DFT results

Q: What does GGA-PBE give for F-site O in Sc2H3F3 [R32] (1 in 12)?
A: The net spin magnetization integrated over the cell is 1 μB and the maximum local spin moment is 0.160 μB.